DFT results

Calculations on substitutional Sb on the Mg site (SbMg) in orthorhombic MgSiN2 (1 of 8 replaced) with v2-sregTM yield a total spin magnetic moment of the cell of 1.002 μB and a maximum local spin moment of 0.293 μB.

With r2SCAN+rVV10, we obtain for substitutional P on the S site (PS) (next to 4 Cd) in Cd3Hg2ZnS6 (space group P3m1) (1 of 18 replaced) (remark: doubtful) a total spin magnetic moment of the cell of 0.499 μB and a maximum local spin moment of 0.112 μB.

With GGA-PBEsol, we obtain for substitutional Fe on the Ni site (FeNi) in Mg3NiO4 (space group Pm-3m) (1 of 8 replaced) (remark: doubtful: the moment doesn't fit the electron count, so bands are partly filled on this k-mesh) a total spin magnetic moment of the cell of 2.414 μB and a maximum local spin moment of 3.302 μB.

With SCAN, we obtain for neutral interstitial Re (Re(i)) in MgAcReO6 (space group P312) (periodic cell with 27 atoms) (remark: doubtful: the moment doesn't fit the electron count, so bands are partly filled on this k-mesh) a total spin magnetic moment of the cell of 1.148 μB and a maximum local spin moment of 0.752 μB.

With GGA-PBEsol, we obtain for a neutral Ga vacancy (VGa) (next to 2 As and 2 Sb) in Ga6PAs2Sb3 (space group Cm) (periodic cell with 36 atoms) (remark: doubtful) a total spin magnetic moment of the cell of 0.151 μB and a maximum local spin moment of 0.017 μB.

Calculations on Nb substituting for Si in SiTe2 (space group C2/c) (1 in 12) with r²SCAN yield a total spin magnetic moment of the cell of 1 μB and a maximum local spin moment of 0.760 μB.

Calculations on a neutral Cu vacancy in CuTi2O5 (space group C2/c) (32-atom cell) with GGA-PBEsol yield a total spin magnetic moment of the cell of 1 μB and a maximum local spin moment of 0.629 μB.

With HSE, we obtain for a neutral Sb-on-Cu antisite defect (SbCu) in CuSbF6 (space group R-3) (periodic cell with 32 atoms) a total spin magnetic moment of the cell of 3.007 μB and a maximum local spin moment of 0.819 μB.

With LDA, we obtain for neutral interstitial Na (Na(i)) in NaN3 (space group R-3m) (periodic cell with 32 atoms) (remark: doubtful) a total spin magnetic moment of the cell of 0.063 μB and a maximum local spin moment of 0.007 μB.

With GGA-PBEsol, we obtain for substitutional Fe on the Ta site (FeTa) in double perovskite Sr2AlTaO6 (1 of 4 replaced) a total spin magnetic moment of the cell of 3 μB and a maximum local spin moment of 2.234 μB.

With r2SCAN+rVV10, we obtain for Co substituting for Mg in Mg2SiO4 (space group Fd-3m) (1 in 16) a total spin magnetic moment of the cell of 3 μB and a maximum local spin moment of 2.603 μB.

With HSE, we obtain for a neutral Pb vacancy (VPb) in Rb2CdPb (space group Cmcm) (periodic cell with 32 atoms) (remark: doubtful) a total spin magnetic moment of the cell of 0.000 μB.

Calculations on a neutral Ca vacancy (VCa) in Ca2CdI6 (space group C2/m) (periodic cell with 27 atoms) with LDA yield a total spin magnetic moment of the cell of 2 μB and a maximum local spin moment of 0.402 μB.

With MS-B86bl, we obtain for substitutional vanadium on the Si site (site 2 of 4) in SiO2 (space group P1) (1 of 16 replaced) a total spin magnetic moment of the cell of 1 μB and a maximum local spin moment of 0.947 μB.

With GGA-PBEsol, we obtain for substitutional Nb on the Bi site (NbBi) in rhombohedral BiAlO3 (1 of 8 replaced) a total spin magnetic moment of the cell of 2 μB and a maximum local spin moment of 1.026 μB.

Calculations on Se substituting for P (9-fold site) in Mn3Ru3ZnP4 (space group P-6m2) (1 in 12) with HSE yield a total spin magnetic moment of the cell of 31.94 μB and a maximum local spin moment of 3.688 μB.

Calculations on a neutral N vacancy (VN) (next to 2 Mg, 2 Sc and 1 Sn) in MgSc2SnN4 (space group Pmm2) (periodic cell with 32 atoms) with r²SCAN (remark: doubtful) yield a total spin magnetic moment of the cell of 0.111 μB and a maximum local spin moment of 0.003 μB.

Calculations on neutral interstitial Hf (Hf(i)) in In2HfSe3 (space group P2_1/m) (periodic cell with 48 atoms) with rVV10 (remark: doubtful: the moment doesn't fit the electron count, so bands are partly filled on this k-mesh) yield a total spin magnetic moment of the cell of 0.500 μB and a maximum local spin moment of 0.093 μB.

With LDA, we obtain for Zr substituting for Hg in HgTe (space group F-43m) (1 in 16) (remark: doubtful: the moment doesn't fit the electron count, so bands are partly filled on this k-mesh) a total spin magnetic moment of the cell of 0.997 μB and a maximum local spin moment of 0.452 μB.

With r2SCAN+rVV10, we obtain for substitutional Co on the Hg site (CoHg) in Cu2HgSiS4 (space group Pmn2_1) (1 of 4 replaced) a total spin magnetic moment of the cell of 3 μB and a maximum local spin moment of 2.344 μB.

With PBE0, we obtain for substitutional Pt on the Sb site (PtSb) in Sb2Se2Te (space group R-3m) (1 of 26 replaced) a total spin magnetic moment of the cell of 1 μB and a maximum local spin moment of 0.318 μB.

Calculations on a neutral K vacancy (VK) (site 1 of 2) in K3Nb2BiO9 (space group P-3m1) (periodic cell with 30 atoms) with GGA-PBEsol (remark: doubtful) yield a total spin magnetic moment of the cell of 0.217 μB and a maximum local spin moment of 0.032 μB.

Calculations on Si substituting for P (site 2 of 2) in GaAl5N4P2 (space group Cm) (1 in 8) with AK13 (remark: doubtful) yield a total spin magnetic moment of the cell of 1 μB.

Calculations on a neutral Mn vacancy (VMn) in MoMnF5 (space group C2/c) (periodic cell with 28 atoms) with GGA-PBEsol yield a total spin magnetic moment of the cell of 5 μB and a maximum local spin moment of 4.482 μB.

Calculations on substitutional Al on the Pb site (AlPb) (site 2 of 3) in Pb3TiO5 (space group P2_1) (1 of 12 replaced) with GGA-PBEsol yield a total spin magnetic moment of the cell of 1 μB.

Calculations on substitutional Ga on the Sn site (GaSn) in Zr3SnO8 (space group P-43m) (1 of 4 replaced) with LMBJ yield a total spin magnetic moment of the cell of 1 μB and a maximum local spin moment of 0.135 μB.

With GGA-PBEsol, we obtain for neutral interstitial Sb (Sb(i)) in Ca3SbBr3 (space group Pm-3m) (periodic cell with 28 atoms) (remark: doubtful: the moment doesn't fit the electron count, so bands are partly filled on this k-mesh) a total spin magnetic moment of the cell of 0.852 μB and a maximum local spin moment of 0.187 μB.

Calculations on W substituting for Ba in Ba2LaRuO6 (space group R-3) (1 in 8) with GGA-PBEsol (remark: not the ground state) yield a total spin magnetic moment of the cell of 8 μB and a maximum local spin moment of 1.200 μB.

Calculations on a neutral He interstitial in CrMnSb2O8 (space group Cmmm) (24-atom cell) with r²SCAN (remark: not the ground state) yield a total spin magnetic moment of the cell of 14 μB and a maximum local spin moment of 3.474 μB.

With vdW-DF2, we obtain for substitutional B on the Ge site (BGe) in alpha-PbO2-type GeO2 (1 of 8 replaced) a total spin magnetic moment of the cell of 0.999 μB and a maximum local spin moment of 0.323 μB.

With GGA-PBEsol, we obtain for a neutral Mn vacancy (VMn) (site 1 of 2) in Rb2Mn3Se4 (space group Ibam) (periodic cell with 36 atoms) (remark: not the ground state) a total spin magnetic moment of the cell of 53 μB and a maximum local spin moment of 4.269 μB.

With rVV10, we obtain for substitutional P on the S site (PS) (1-fold site) in Bi2OS2 (space group P4/nmm) (x_P = 25%) (remark: doubtful: the moment doesn't fit the electron count, so bands are partly filled on this k-mesh) a total spin magnetic moment of the cell of 0.642 μB and a maximum local spin moment of 0.340 μB.